Computed values

compound	space group	system	method	remark	result
AgAsO3	R-3	(10-11) surface, 12.4 Å film	HSE06	doubtful: it includes the strain energy of another functional's geometry	surface energy 0.41 J/m^2
(11-20) Ag1 Au6 Sn8 surface	No. 148	8.1 Å thick film	r2SCAN+SOC	doubtful	DOS within ~0.2 eV of E<sub>F</sub> 0.366 states/eV per atom